First-principles data

crystal; symmetry; method; highest electromechanical coupling k² in the thickness-shear mode [%]; maximum e_31,f of a clamped film [C m⁻²]; energy harvesting figure of merit in the optimum orientation [GPa]
Zn2Sn2As3P; C2; r²SCAN+rVV10 and r²SCAN; 0.0; 0.08; 0
cubic Hf3N4; I-43d; r²SCAN; 3.0; 1.32; 4.8
rhombohedral MgCdO2 (magnesium cadmium oxide); R3m; r²SCAN; 16.9; 1.00; 13.1
orthorhombic Zn2InTaN4 (zinc indium tantalum nitride); Pmn21; r²SCAN; 3.4; 0.72; 4.3
rhombohedral MgSc2HfS6 (magnesium scandium hafnium sulfide); R3; r²SCAN; 0.5; 0.28; 0.43
orthorhombic KBi2CuS4 (potassium bismuth copper sulfide); Cmc21; r²SCAN; 4.2; 0.91; 2.6
tetragonal MgHgCd2S4 (magnesium mercury cadmium sulfide); I-42m; r²SCAN+rVV10 and r²SCAN; 6.9; 0.45; 2.3
tetragonal BaSrTi2N4 (barium strontium titanium nitride); P4mm; r²SCAN; 3.7; 0.79; 3.0
rhombohedral MgPdO3 (magnesium palladium oxide); R3c; r²SCAN; 1.3; 0.54; 2.1
monoclinic NH4VO(PO4)·H2O; P21; r²SCAN+U+rVV10 and HSE06; 9.1; 0.35; 2.1
tetragonal Cu2CrS4 (copper chromium sulfide); I-42m; r²SCAN+rVV10 and r²SCAN; 0.6; 0.09; 0.1
Ba4SnTe5; I4; r²SCAN+rVV10 and r²SCAN; 0.8; 0.20; 0.18